Calculated properties

crystal & space group & system & method & result \\
\hline
YRh6As4 & P-6m2 & - & r2SCAN meta-GGA & elastic modulus c11 299 GPa; elastic modulus c12 142 GPa; elastic modulus c13 148 GPa; elastic modulus c33 270 GPa; elastic modulus c44 43.8 GPa \\
Co₄LaP₄Y & #123 & - & r2SCAN meta-GGA & average Bader volume per La atom 20.7 Å³; average Bader volume per Y atom 13.7 Å³; average Bader volume per Co atom 11.4 Å³; average Bader volume per P atom 17.1 Å³ \\
CuGdPbS₃ & #63 & - & r²SCAN shifted to the HSE06 gap & calculated absorption threshold measured from the band-gap energy 0.14 eV; lowest photon energy with direct absorption coefficient α_dir ≥ 10 μm⁻¹ 3.16 eV; linear absorption coefficient (direct transitions, 589 nm) 0.00 per μm; maximum theoretical PV efficiency for a 0.5-micrometer-thick absorber (direct absorption only) 9.4 % \\
FeIr₄La₂P₃ & #115 & - & r2SCAN meta-GGA & electron occupation of the 5d subshell per iridium atom 7.9; iridium 5d band centre (filled states only, Fermi level at zero) -3.66 eV; electron occupation of the 3p subshell per phosphorus atom 3.5; phosphorus 3p band centre (filled states only, Fermi level at zero) -5.32 eV \\
Rb2Al2P2S9 & Pmn21 & - & r²SCAN+rVV10 & electron effective mass along the a axis 0.57 m_e; electron effective mass along [001] 5.9 m_e; electron effective mass along the b axis 21 m_e \\
CrMnNi₄Sn₂ & #166 & 119Sn Mössbauer spectrum & r2SCAN meta-GGA & Sn IS vs. CaSnO₃ or SnO₂ 1.25 mm/s; nuclear quadrupole splitting of Sn -0.01 mm/s; main component Vzz of the EFG tensor at Sn 0.146 ×10²¹ V/m²; η of the EFG at Sn 0.00 \\
CeCsMo₂O₈ & #164 & - & r²SCAN+U & ⟨q_Bader⟩(Cs) 0.91 e; ⟨q_Bader⟩(Ce) 2.28 e; ⟨q_Bader⟩(Mo) 2.76 e; ⟨q_Bader⟩(O) -1.09 e \\
A15 IrMo₃ & - & - & r2SCAN meta-GGA & lightness (L*) 86; a* 0.00; CIELAB b* (+ yellow, − blue) 2; CIELAB chroma C* 2 \\
Pt₉Ti₂Zn & #123 & - & r2SCAN meta-GGA & calculated energy band gap 0.00 eV \\
CaGa₄Ni₂Rh & #166 & - & r2SCAN meta-GGA & unscreened Drude plasma frequency ħω_p 4.42 eV; smallest principal Drude plasma energy ħω_p 2.29 eV; lowest-energy plasmon 13.95 eV; plasmonic quality factor −ε1/ε2 at 633 nm 0.33; solar-weighted absorptance of an optically thick sample 43 %; T_vis of a 10 nm film 35 % \\
Sr3ZrTi2O9 & C2/m & - & r2SCAN meta-GGA & hole eff. mass (b direction) 1.3 m_e; hole effective mass perpendicular to the ab plane 2.8 m_e; effective mass of holes in the a direction 3.9 m_e \\
AgLa₅Se₈ & #82 & - & r²SCAN+rVV10 & density of states effective mass for electrons 0.81 m_e; NC (300 K) 1.8e+19 per cm³; energy separation to the next conduction band 0.21 eV; effective mass (holes) 1.4 m_e; hole DOS effective mass 3.1 m_e; valence-band effective DOS at room temperature 1.4e+20 per cm³ \\
Sc5Co4Ru & P4/mmm & - & r2SCAN meta-GGA & electron occupation of the 3d subshell per scandium atom 2.0; scandium 3d band centre (filled states only, Fermi level at zero) -1.70 eV; electron occupation of the 3d subshell per cobalt atom 7.9; cobalt 3d band centre (filled states only, Fermi level at zero) -1.63 eV; electron occupation of the 4d subshell per ruthenium atom 7.6; ruthenium 4d band centre (filled states only, Fermi level at zero) -1.80 eV \\
Fe₈Hf₃Mn & #160 & - & r2SCAN meta-GGA & ⟨q_Bader⟩(Hf) 1.36 e; ⟨q_Bader⟩(Mn) 0.28 e; ⟨q_Bader⟩(Fe) -0.55 e \\
FKMo₂O₆ & #15 & - & r2SCAN meta-GGA & energy separation between the two highest valence bands 0.00 eV \\
Ca₃Be₂(HPO₄)₂(PO₄)₂·4H₂O & #14 & - & r2SCAN meta-GGA & shortest H–O distance 0.98 angstrom; shortest P–O distance 1.52 angstrom; shortest Be–O distance 1.59 angstrom; shortest Ca–O distance 2.28 angstrom \\
Cl₆InLiSn₂ & #146 & - & r²SCAN+rVV10 shifted to the HSE06 gap & lowest photon energy with direct absorption coefficient α_dir ≥ 1 μm⁻¹ 3.16 eV; calculated absorption threshold measured from the band-gap energy 0.07 eV; lowest photon energy with direct absorption coefficient α_dir ≥ 10 μm⁻¹ 3.76 eV; linear absorption coefficient (direct transitions, 589 nm) 0.00 per μm; maximum theoretical PV efficiency for a 0.5-micrometer-thick absorber (direct absorption only) 2.9 % \\
IO₈RbS₂ & #12 & - & r²SCAN + SOC & spin-splitting energy ΔE (VB) 0.00 meV; VB spin-splitting coefficient α 0.00 eV Å; conduction band spin-splitting energy 0.00 meV; spin-splitting parameter α of the conduction band 0.00 eV Å \\
K5H4Cl & R-3m & - & r2SCAN meta-GGA & r2SCAN Eg w/o SOC 4.07 eV \\
YAgGa2Al2 & P-3m1 & - & r2SCAN meta-GGA & reflectance at 450 nm 57 %; reflectance at 550 nm 60 %; reflectance at 633 nm 60 %; reflectance at 650 nm 60 % \\
Al₄Au₃Ca₂Ge₂ & #65 & - & r2SCAN meta-GGA & real part ε1 of the complex permittivity for 633 nm light -3.0; imaginary part of the dielectric function at 633 nm 11 \\
AlMg₄Sn & #123 & - & r2SCAN meta-GGA & average Bader volume per Mg atom 8.8 Å³; average Bader volume per Al atom 56.4 Å³; average Bader volume per Sn atom 58.8 Å³ \\
Fe₈O₉ & #2 & - & r²SCAN+U & modulus of rigidity (G) 67.8 GPa; E-modulus 178 GPa; Poisson coefficient 0.31; density ρ 5.47 g/cm³; incompressibility K 156 GPa; elastic anisotropy index Aᵁ 0.03 \\
Cl₃Rb & #62 & - & r²SCAN+rVV10 & density of states effective mass for electrons 15 m_e; NC (300 K) 1.4e+21 per cm³; energy separation to the next conduction band 0.00 eV; effective mass (holes) 4.5 m_e; hole DOS effective mass 7.4 m_e; valence-band effective DOS at room temperature 5e+20 per cm³ \\